Simulation summary

DFT-r2SCAN predicts that Rh$_{\mathrm{Ga}}$ in GaP (gallium phosphide) (net spin 2 μB at charge 0 and 3 μB at charge -1, in a metastable form at charge 0) (remark: such barriers missed their lab check, and real ones can be far lower) has a classical barrier for electron capture at charge state 0 (configuration-coordinate diagram) of 1.43 eV, a Marcus activation energy for electron capture by the defect in charge state 0 of 1.45 eV and a Marcus barrier for hole capture in charge state -1 of 0.67 eV.
DFT-r2SCAN gives Os on Ti's site in rutile TiO2 (P42/mnm) (net spin 0 μB at charge +4 and 1 μB at charge +3) (remark: an unsure charge correction; depends on the cell's size; from an extrapolated curve; such barriers missed their lab check, and real ones can be far lower) a classical barrier for electron capture at charge state +4 (configuration-coordinate diagram) of 0.51 eV.
DFT-HSE06 gives the Mg$_{\mathrm{Si}}$–Mg$_{\mathrm{Si}}$ complex in 4H-silicon carbide (on the quasi-cubic site of Si and the quasi-cubic site of Si, net spin 2 μB at charge -2 and 1 μB at charge -3) (remark: the spin is unsure; the pair isn't bound at some charges; from an extrapolated curve; such barriers missed their lab check, and real ones can be far lower) a classical barrier for electron capture at charge state -2 (configuration-coordinate diagram) of 0.99 eV.
HISS gives a vacancy of Zn next to interstitial H in wurtzite ZnO (P63mc) (net spin 1 μB at charge 0 and 0 μB at charge -1) (remark: from an extrapolated curve; such barriers missed their lab check, and real ones can be far lower) a height of the crossing point above the initial-state minimum in the configuration coordinate diagram, hole capture at q = -1 of 0.02 eV.
DD-r2SCAN predicts that Te$_{\mathrm{O}}$ in c-indium oxide (net spin 0 μB at charge +6 and 1 μB at charge +5, in a metastable form at charge +6) (remark: it has rearranged away from the named sites; a lower state was found; one charge is never the lowest (negative U); an unsure charge correction; one vibration describes it poorly; from an extrapolated curve; such barriers missed their lab check, and real ones can be far lower) has a classical barrier for electron capture at charge state +6 (configuration-coordinate diagram) of 0.04 eV and a Marcus activation energy for electron capture by the defect in charge state +6 of 0.00 eV.
DFT-r2SCAN predicts that P$_{\mathrm{S}}$ in zinc-blende ZnS (F$\bar{4}$3m, no. 216) (net spin 1 μB at charge +2 and 0 μB at charge +1) (remark: one charge is never the lowest (negative U); the spin is unsure; one charge would lose its carrier to a band; such barriers missed their lab check, and real ones can be far lower) has a height of the crossing point above the initial-state minimum in the configuration coordinate diagram, hole capture at q = +1 of 0.36 eV.
HISS gives the V$_{\mathrm{Si}}$–O$_{\mathrm{i}}$ complex in zinc-blende Si$_{0.5}$Ge$_{0.5}$ (an ordered alloy, net spin 0 μB at charge 0 and 1 μB at charge -1) (remark: the same atoms are lower as another defect; such barriers missed their lab check, and real ones can be far lower) a classical barrier for electron capture at charge state 0 (configuration-coordinate diagram) of 0.53 eV, a Marcus activation energy for electron capture by the defect in charge state 0 of 0.54 eV and a Marcus barrier for hole capture in charge state -1 of 0.45 eV.
HISS predicts that O$_{\mathrm{i}}$ in A-lanthanum oxide (net spin 1 μB at charge -1 and 0 μB at charge -2) (remark: one charge is never the lowest (negative U); the carrier changes its orbital on the way; the host also self-traps holes; from an extrapolated curve; such barriers missed their lab check, and real ones can be far lower) has a height of the crossing point above the initial-state minimum in the configuration coordinate diagram, hole capture at q = -2 of 0.13 eV.
DFT-r2SCAN gives Ge$_{\mathrm{Hf}}$ in ordered Hf$_{0.5}$Zr$_{0.5}$O$_{2}$ (Pc, no. 7) (net spin 1 μB at charge +1 and 0 μB at charge 0) (remark: the host also self-traps holes; from an extrapolated curve; such barriers missed their lab check, and real ones can be far lower) a height of the crossing point above the initial-state minimum in the configuration coordinate diagram, hole capture at q = 0 of 0.23 eV and a Marcus barrier for hole capture in charge state 0 of 0.25 eV.
DFT-HSE06 gives Ir$_{\mathrm{Ga}}$ in GaAs (gallium arsenide) (net spin 1 μB at charge +1 and 2 μB at charge 0) (remark: the spin is unsure; from an extrapolated curve; such barriers missed their lab check, and real ones can be far lower) a classical barrier for electron capture at charge state +1 (configuration-coordinate diagram) of 0.79 eV and a height of the crossing point above the initial-state minimum in the configuration coordinate diagram, hole capture at q = 0 of 0.26 eV.
DD-r2SCAN predicts that the C$_{\mathrm{N}}$–H$_{\mathrm{i}}$ complex in β-silicon nitride (P6$_{3}$/m, no. 176) (on the N site with 3 Si neighbours at a mean 1.74 Å, net spin 1 μB at charge -1 and 0 μB at charge -2, in a metastable form at charge -1) (remark: one charge is never the lowest (negative U); the pair isn't bound at some charges; one vibration describes it poorly; such barriers missed their lab check, and real ones can be far lower) has a classical barrier for electron capture at charge state -1 (configuration-coordinate diagram) of 0.04 eV.
HISS gives the F$_{\mathrm{O}}$–V$_{\mathrm{O}}$ complex in alpha-quartz silica (P3$_{2}$21, no. 154) (net spin 1 μB at charge 0 and 0 μB at charge -1, in a metastable form at charge -1) (remark: such barriers missed their lab check, and real ones can be far lower) a classical barrier for electron capture at charge state 0 (configuration-coordinate diagram) of 0.03 eV and a Marcus activation energy for electron capture by the defect in charge state 0 of 0.03 eV.
DFT-HSE06 gives Re$_{\mathrm{Ga}}$ in β-gallium oxide (on the Ga site with 6 O neighbours at a mean 2.00 Å, net spin 2 μB at charge +2 and 3 μB at charge +1) (remark: the carrier changes its orbital on the way; the host also self-traps holes; from an extrapolated curve; such barriers missed their lab check, and real ones can be far lower) a height of the crossing point above the initial-state minimum in the configuration coordinate diagram, hole capture at q = +1 of 0.17 eV.
DFT-r2SCAN predicts that O$_{\mathrm{N}}$ in AlN (aluminum nitride) (net spin 0 μB at charge +1 and 1 μB at charge 0) (remark: one charge is never the lowest (negative U); such barriers missed their lab check, and real ones can be far lower) has a height of the crossing point above the initial-state minimum in the configuration coordinate diagram, hole capture at q = 0 of 1.82 eV.
DFT-HSE06 predicts that Sb on Zn's site in ZnTe (F-43m) (net spin 0 μB at charge +1 and 1 μB at charge 0) (remark: one vibration describes it poorly; from an extrapolated curve; such barriers missed their lab check, and real ones can be far lower) has a classical barrier for electron capture at charge state +1 (configuration-coordinate diagram) of 0.01 eV.
DD-r2SCAN predicts that C$_{\mathrm{O}}$ in MgO (magnesium oxide) (net spin 1 μB at charge -1 and 0 μB at charge -2) (remark: such barriers missed their lab check, and real ones can be far lower) has a classical barrier for electron capture at charge state -1 (configuration-coordinate diagram) of 0.32 eV.
DFT-HSE06 predicts that C on O's site next to interstitial H in alpha-Al2O3 (R-3c) (net spin 0 μB at charge +3 and 1 μB at charge +2, in a metastable form at charge +2) (remark: it has rearranged away from the named sites; one charge is never the lowest (negative U); the carrier changes its orbital on the way; one vibration describes it poorly; from an extrapolated curve; such barriers missed their lab check, and real ones can be far lower) has a classical barrier for electron capture at charge state +3 (configuration-coordinate diagram) of 0.10 eV.
DFT-HSE06 predicts that Cu on B's site in c-BN (net spin 2 μB at charge 0 and 1 μB at charge -1, in a metastable form at charge 0) (remark: the carrier changes its orbital on the way; from an extrapolated curve; such barriers missed their lab check, and real ones can be far lower) has a height of the crossing point above the initial-state minimum in the configuration coordinate diagram, hole capture at q = -1 of 1.32 eV.
DFT-HSE06 gives the Ge$_{\mathrm{Ga}}$–V$_{\mathrm{Ga}}$ complex in GaN (gallium nitride) (net spin 3 μB at charge +1 and 2 μB at charge 0) (remark: the spin is unsure; from an extrapolated curve; such barriers missed their lab check, and real ones can be far lower) a height of the crossing point above the initial-state minimum in the configuration coordinate diagram, hole capture at q = 0 of 0.08 eV.
DFT-r2SCAN gives V$_{\mathrm{As}}$ in AlAs (aluminum arsenide) (net spin 0 μB at charge +3 and 1 μB at charge +2) (remark: one charge is never the lowest (negative U); such barriers missed their lab check, and real ones can be far lower) a height of the crossing point above the initial-state minimum in the configuration coordinate diagram, hole capture at q = +2 of 0.08 eV and a Marcus barrier for hole capture in charge state +2 of 0.07 eV.
HISS gives W on In's site next to interstitial O in InGaZnO4 (P2/m) (with its cations ordered, on the In site with 6 O neighbours at a mean 2.19 Å, net spin 0 μB at charge +1 and 1 μB at charge 0, in a metastable form at charge +1) (remark: such barriers missed their lab check, and real ones can be far lower) a classical barrier for electron capture at charge state +1 (configuration-coordinate diagram) of 0.01 eV, a Marcus activation energy for electron capture by the defect in charge state +1 of 0.01 eV, a height of the crossing point above the initial-state minimum in the configuration coordinate diagram, hole capture at q = 0 of 1.12 eV and a Marcus barrier for hole capture in charge state 0 of 0.90 eV.
DFT-HSE06 predicts that Mg$_{\mathrm{Sc}}$ in bixbyite scandium oxide (on the Sc site with 6 O neighbours at a mean 2.12 Å, net spin 1 μB at charge 0 and 0 μB at charge -1, in a metastable form at charge -1) (remark: the same atoms are lower as another defect; from an extrapolated curve; such barriers missed their lab check, and real ones can be far lower) has a height of the crossing point above the initial-state minimum in the configuration coordinate diagram, hole capture at q = -1 of 0.01 eV and a Marcus barrier for hole capture in charge state -1 of 0.03 eV.
DFT-HSE06 gives the Ti$_{\mathrm{Hf}}$–N$_{\mathrm{i}}$ complex in monoclinic hafnium oxide (P2$_{1}$/c, no. 14) (net spin 0 μB at charge +3 and 1 μB at charge +2, in a metastable form at charge +3) (remark: from an extrapolated curve; such barriers missed their lab check, and real ones can be far lower) a classical barrier for electron capture at charge state +3 (configuration-coordinate diagram) of 1.78 eV.
DD-r2SCAN gives Ag$_{\mathrm{Ge}}$ in rutile germanium dioxide (P4$_{2}$/mnm, no. 136) (net spin 1 μB at charge 0 and 2 μB at charge -1) (remark: from an extrapolated curve; such barriers missed their lab check, and real ones can be far lower) a height of the crossing point above the initial-state minimum in the configuration coordinate diagram, hole capture at q = -1 of 0.23 eV.